Formula	Space group	Method	Remark	Magnetic moment [μB/atom]
Ta5Si3B	P63/mcm	PBE	-	0.00
rocksalt manganese selenide	-	r2SCAN+rVV10	-	0.00
Ni2IrSi	Imma	r²SCAN	-	0.21
CaMn3O6	C2/c	r2SCAN+U	-	0.00
hexagonal TlNb6S8	#174	r²SCAN	-	0.00
KInW2O8	R-3	r²SCAN	-	0.00
orthorhombic Li2MnN2	#72	r²SCAN	-	0.00
tetragonal Na5HoTe4	#141	PBE	4f moments left out	0.00
hexagonal LuCoGeH2	#187	r2SCAN+rVV10	-	0.00
cubic Hf3Ir	#223	PBE	-	0.00
Zn3BeS4	I-42m	r2SCAN+rVV10	-	0.00
Cs2LiInF6	Fm-3m	r²SCAN	-	0.00
monoclinic Ge2H6ICl	#8	rev-vdW-DF2	-	0.00
rhombohedral Sr3NiIrO6	#167	r²SCAN	the magnetic order is undecided	0.27
orthorhombic K2NaGaAs2	#72	rev-vdW-DF2	-	0.00
AlB2-type magnesium diboride	#191	r²SCAN	-	0.00
rhombohedral Na3MnThCl9	#148	r2SCAN+U+rVV10	the magnetic order is undecided	0.36
tetragonal SrRhSnF	#129	r²SCAN	-	0.00
CsNaBiF7	R3m	HSEsol	-	0.00
KMnH3	P63/mmc	r²SCAN	-	0.76
hexagonal ScMgIn	#194	PBEsol	-	0.00
tetragonal MgVO3	#141	r2SCAN+U	the magnetic order is undecided	0.20
trigonal Ca2Pt9B4	#164	r²SCAN	-	0.00
Co2Ni2B	Ibam	r²SCAN	-	0.80
tetragonal Y2Bi	#139	r²SCAN	-	0.42
hexagonal vanadium monoxide	#194	PBE+U	-	0.00
orthorhombic MgIrF7	#74	r²SCAN	-	0.00
rhombohedral BaMgO2	#166	PBE	-	0.00
tetragonal K2FeF6	#139	PBE	-	0.44
trigonal silver aluminum sulfide	#156	r2SCANh	-	0.00
Na2CrSe2	Immm	r2SCAN+rVV10	-	0.00
hexagonal La3HfBi5	#193	r2SCAN+rVV10	-	0.00